First-principles data

- a Si dangling bond (backed by two C and one N) near the interface of nitrided SiO2 on 4H-SiC(11-20), 0.6 Å into the 4H-SiC from interface 1, total charge 0, reaction: Si-H + H2O → Si-OH + H2: r2SCAN+rVV10 + transition-state theory with a kT/h prefactor (remark: one path at one site in one model; not checked against measurements) lg(k_f/s⁻¹), ZPE-corrected, at 125 °C 1.7, lg(k_f/s⁻¹), ZPE-corrected, at 400 °C 6.5, log10 k_r (s⁻¹, ZPE-corrected, T = 125 °C) -5.5, log10 k_r (s⁻¹, ZPE-corrected, T = 400 °C) 2.2
- an extra Ru atom in amorphous Nb2O5, charge +2, mean over cells' lowest sites: r²SCAN (remark: this method missed its lab check; a learned potential made the glass; an electronic state is unsure) nearest-neighbor distance of Ru 2.01 Å
- Cl atom loss on electron ionization of gaseous SnHCl2 leaving a rearranged SnHCl⁺ cation and 2 free electrons: PBE0-D3(BJ)//ωB97X-D3(BJ) (remark: not checked against measurements) thermodynamic threshold energy at 0 K 11.02 eV
- electron-attachment-induced NH3 loss from gas-phase InH3(NH3) giving InH3⁻: r2SCAN-D4//ωB97X-D3(BJ) (remark: not checked against measurements) thermodynamic threshold energy at 0 K 0.08 eV
- scission of chemisorbed SiN into N and Si adatoms on Si-terminated Mo3Si(110): optB88-vdW//rev-vdW-DF2 (remark: not checked against measurements) energy of reaction with all species adsorbed separately 0.43 eV
- reaction Ru(EtCp)2* → Ru(EtCp)* + (EtCp)* on Ru(0001) precovered with 5.0 O per nm², 1.59 nm² surface supercell: optB88-vdW//rev-vdW-DF2 (remark: the same calculation in rev-vdW-DF2 missed its lab check on clean surfaces' barriers; a lower path, on which other bonds change too, may exist; the path may rise further; any barrier to entering the layer is left out; only an estimate, as no saddle converged) TS energy vs. gas-phase reactant 0.26 eV
- distorted, bare (100) slab of cubic TaN, F atom (in C4F6; bonded to C; F-C 1.34 Å; one of 2 alike) of reacted octafluorocyclobutane (split into C4F6 (on Ta) and 2 × F (on Ta)), surface coverage 0.65 nm⁻²: RPBE ΔSCF on r2SCAN+rVV10 geometries (remark: not checked against measurements; the thin slab distorts; the surface is metastable, as it has a lower form; the slab is probably too thin, so it may be 0.4 eV off; other products may be lower) F 1s binding energy plus the adsorbate-free surface's work function minus the 1s binding energy of F bonded to C in gaseous C4F8 -2.69 eV
- (N2)_i in a-InGaZnO4, at a site beside a void where it rests at charge 0 as an N2 molecule, with N bonded to Zn at 2.20 Å, and N bonded to In at 2.60 Å, Fermi level at the conduction band minimum, against N2 gas: HISS (remark: a learned potential made the glass; not checked against measurements; without dispersion; one site in one model) E_form, charge state 0 1.65 eV
- the reaction CH3N(CH3)CHCH2* → CH3N(CH3)CCH2* + H* on Al/Ni-terminated NiAl(110): rev-vdW-DF2 (remark: this method missed its lab check) E_a from the adsorbed reactant 1.02 eV, TS energy vs. gas-phase reactant 0.09 eV
- gas-phase dissociation InMeBr2⁺ → InMeBr + Br⁺: ωB97M-V//ωB97X-D3(BJ) (remark: not checked against measurements) reaction energy for dissociation at 0 K 5.55 eV
- the gas-phase dissociative electron attachment e⁻ + MoCp2(OMe)2 → MoCp2(OMe) + OCH3⁻: B2GP-PLYP-D3(BJ)//ωB97X-D3(BJ) (remark: not checked against measurements) thermodynamic threshold energy at 0 K 1.04 eV
- reaction Ni(acac)2* → Ni(CH3C(O)CHC(CH2)O)(acac)* + H* on Ni/Si-terminated NiSi(111) precovered with 2.6 Si per nm², 1.54 nm² cell, acac: acetylacetonate: optB88-vdW//rev-vdW-DF2 (remark: the same calculation in rev-vdW-DF2 missed its lab check on clean surfaces' barriers; it binds differently on the clean surface) transition-state destabilisation relative to the clean surface, both energies referenced to the gas (positive = less stable) 1.47 eV
- one additional F atom incorporated in an amorphous Ru50Ta50 matrix, mean across supercells: r²SCAN (remark: not checked against measurements; a learned potential made the glass) zero-point correction to the solution energy at the most stable site (from F2 gas) 0.03 eV
- gas-phase reaction HfCp2Me2 + H2O → HfCp2Me(OH) + CH4: ωB97M(2)//PBE0-D3(BJ) (remark: not checked against measurements; the barrier from the reactants' complex may be much higher) one-step activation enthalpy at 298 K relative to the separated reactants 37.1 kJ mol⁻¹
- (001) silicon with ZrO2 over an interlayer of SiO2, Zr atom (bonded to 6 O at 2.02 to 2.45 Å; 4.8 Å into the amorphous ZrO2 from the SiO2/ZrO2 interface nearest the channel's upper face) in a stack: HSE06 ΔSCF (remark: atoms' shifts narrowly missed their lab check; one small model of the interface; a final state kept from drawing electrons into an empty level) Zr 3d binding energy shift relative to the average inside the amorphous ZrO2 0.21 eV
- O vacancy complexed with added fluorine near the interface of a HfO2 film with its Si(001) substrate, 0.3 Å into the amorphous HfO2 from interface 1, the upper (001) face of Si against HfO2: TASK (remark: one site in one model; shallow levels aren't counted) most stable charge state over the full Si bandgap 1 e